DFT results

Within PBEsol+SOC, Co8RhPt (P4/m) (remark: doubtful: it includes the strain energy of another functional's geometry) is found to have an energy relative to the composition-weighted average of Co4Pt and Co4Rh in their I4/m forms of 1.354 meV/atom.

RuIr2Zn6Pd3 (Cmmm) was studied in HSE06, where its cell volume per atom equals 13.8 Å^3/atom.